DFT results

Task: estimate the MS0 result for HfTiSn2C4 (P3m1).
Answer: formation energy 0.34 eV/atom

Task: estimate the r2SCAN result for rhombohedral LaFeO3 (R-3c) (remark: doubtful: the average over energy may be far from the value at the Fermi level itself, and can even change the other way).
Answer: DOS near E_F (about ±0.2 eV) 0.175 states/eV per atom

Q: What does PET-OMat-S (machine-learned potential) give for trigonal TaCrSiC3 (P3m1, trigonal) (remark: without LO-TO splitting)?
A: The ω_max(Γ) is 716 cm^-1.

Task: estimate the PBEsol result for hexagonal HfCuSn (P-6m2, hexagonal) (remark: doubtful).
Answer: phonon resistivity ρ_ph perpendicular to c at T = 300 K 73.28 μΩ·cm, phonon contribution to the c-axis resistivity at 300 K 61.90 μΩ·cm, EPC constant λ 0.271 and electronic MFP λ_e (T = 300 K) 5.672 nm

Task: estimate the LDA result for triclinic AsSe5F (P1, triclinic) (remark: doubtful).
Answer: electron effective mass 0.82 m0

Task: estimate the r2SCAN result for Nb2VAu2 (I4/mmm).
Answer: a-axis length 3.309 Å, c 15.33 Å, D_calc 12.48 g/cm³ and average distance from each atom to its closest neighbor 2.779 Å

Q: What does PBEsol give for cubic MgCuPdZn (F-43m, cubic)?
A: The single-crystal elastic constant C44 is 71.86 GPa, the direction-averaged Drude plasma frequency is 8.462 eV, the mean ρ_0 × λ over crystal directions is 7.595 10⁻¹⁶ Ω m² and the Poisson's ratio (Voigt–Reuss–Hill average) is 0.392.

Task: estimate the r2SCAN result for tetragonal FePt2In (P4/mmm, tetragonal) (remark: not the ground state).
Answer: DOS near E_F (about ±0.2 eV) 0.665 states/eV per atom, avg. Fermi velocity v_F 4.163 10⁵ m/s, DOS spin polarization near E_F -60.47 % and largest atomic spin magnetic moment 3.367 μ_B

Task: estimate the GW (G₀W₀@r2SCAN) result for Th3P4-type Ti3N4 (I-43d).
Answer: computed VBM–CBM gap 0.86 eV
Experiment gives Ti3N4 (phase not stated) an optical gap of 0.93 eV.

Task: estimate the PBEsol result for monoclinic Pd2InF8 (C2/m, monoclinic) (+1% uniaxial strain along [010], other dimensions held).
Answer: lowest q = 0 optical phonon frequency ν_opt (minus sign if imaginary) 56.85 cm^-1

Task: estimate the r2SCAN result for tetragonal CoGa2 (P4/mmm, tetragonal) (-1% biaxial strain in the (110) plane).
Answer: intrinsic resistivity at 300 K 9.2 μΩ·cm

Task: estimate the PBEsol+DMFT result for rhombohedral Zr2RuCo3 (R-3m, rhombohedral).
Answer: computed VBM–CBM gap 0.00 eV